First-principles data

Task: estimate the ωB97M-V/SMD//B3LYP-D4 result for IM2 in aqueous HF₂⁻/NH₄⁺ cleavage of the Si–Ge bond of the SiGe model cluster SiH(GeH₃)₂–GeH₃ (3 further explicit waters, etchant at 1 mol/L, its parts already together, associative path; at this point: with the bond broken and a new group on the center).
Answer: Wiberg index of the scissile Si–Ge bond to the leaving group 0.07, IAO charge on the central Si atom 0.72 e, net atomic charge of the leaving Ge from IAO population analysis -0.30 e and Wiberg bond index of the newly formed Si–F bond 0.51

Task: estimate the ωB97M-V/SMD//B3LYP-D4 result for the first intermediate in the aqueous cleavage of the Si-Ge bond of SiH2-Ge on an edge of a ten-atom cage cut from silicon and capped with H, as on a (100) face, with Si elsewhere (a cluster model of SiGe) by HF2⁻ (3 further explicit waters, etchant at 1 mol/L, associative path; at this point: adduct).
Answer: Wiberg index of the scissile Si–Ge bond to the leaving group 0.73, IAO charge on the central Si atom 0.58 e, net atomic charge of the leaving Ge from IAO population analysis -0.23 e and Wiberg bond index of the newly formed Si–F bond 0.29

Q: What does ωB97M-V/SMD//B3LYP-D4 give for the first transition state in the aqueous oxidation of the Si-Ge bond of SiH(GeH3)(OH)-GeH3 (a cluster model of SiGe) by H2O2 with F⁻ (3 further explicit waters, etchant at 1 mol/L, its parts already together, multistep oxidation; at this point: Si-O forms and H transfer)?
A: The Wiberg index of the scissile Si–Ge bond to the leaving group is 0.92, the IAO charge on the central Si atom is 0.84 e, the net atomic charge of the leaving Ge from IAO population analysis is 0.15 e and the Wiberg bond index (WBI) for the incipient Si–O bond is 0.23.